1. wurtzite gallium nitride, nearest-neighbor Mn_Ga–V_Ga pair, charge -2, spin 3/2, about Cs symmetry, nucleus: Mn with 4 N at 1.72 to 1.99 Å, part of the defect and with the most spin: HSE06 (remark: transition-metal guests' couplings missed their lab check; may be spin-contaminated; the orbital term is left out, and may be large) isotropic ⁵⁵Mn hyperfine coupling a -102 MHz, axial ⁵⁵Mn hyperfine coupling b (A∥ = a + 2b) -53.1 MHz
2. clean Au(111) surface, band of the antisymmetric deformation of CH3 bonded to N (4 modes per cell) at the reacting site after the step SiMe3(NMe2) → SiMe3* + NMe2*, 1.2 nm² cell: GGA-PBEsol (remark: not checked against measurements; the real surface's full reconstruction is left out; the product may have lower forms) infrared intensity (per cell, field normal to the surface) 2.9 km/mol